DFT results

Au3BaGe(100) surface (space group I4mm, tetragonal), 7.1 Å thick film by AM05 (remark: doubtful: it includes the strain energy of another functional's geometry) -> specific surface energy 0.87 J m⁻²
ordered Ba0.5Sr0.5Au2(11-20) surface (space group P6/mmm, hexagonal), 9.5 Å thick film by PET-OMat-S (machine-learned potential) -> specific surface energy 0.57 J m⁻²
Al3Pt2(11-20) surface (space group P-3m1, trigonal), 4.2 Å thick film by MEAM (force field) -> specific surface energy 1.10 J m⁻²
Hf3Ca2O8(100) surface (space group C2/m, monoclinic), 10.5 Å thick film by r²SCAN -> specific surface energy 0.85 J m⁻²
Al5P2Sb3 (space group R3m), (11-20) surface, 4.2 Å film by PET-OMat-S+D3(BJ) (machine-learned potential) -> specific surface energy 0.66 J m⁻²
SnPdBa(001) surface (space group P213, cubic), 14.2 Å thick film by PBEsol -> specific surface energy 0.78 J m⁻²
HfSi2C3 (space group Imm2), (100) surface, 9.6 Å film by HSE06 -> specific surface energy 2.02 J m⁻²
imiterite (HgAg2S2) (space group P21/c, monoclinic), (010) surface plane, 7.9 Å thick film by HSE12s (remark: doubtful: it includes the strain energy of another functional's geometry) -> specific surface energy 0.39 J m⁻²